First-principles data

When AuAlS2 (space group Ibam) is calculated with DFT (LDA), the electron band mass is 0.33 m_0. We ran PET-OMat-S+D3(BJ) (machine-learned potential) on InBiSb$_{2}$S$_{6}$ (space group Cm) (at 8 GPa) and found that its volume per atom is 21 Å³ per atom. We ran r2SCAN+SOC on Cu$_{2}$PtNiSr$_{4}$P$_{4}$ (space group Imm2) (remark: doubtful) and found that its DOS within ~0.4 eV of E$_{F}$ is 0.308 states/eV per atom. We ran DFT-r2SCAN on stannite HgCu$_{2}$SiTe$_{4}$ (uniaxial [100] strain of +1.6%, laterally clamped) (remark: without LO-TO splitting) and found that its highest optical phonon frequency at Γ is 342 cm^-1.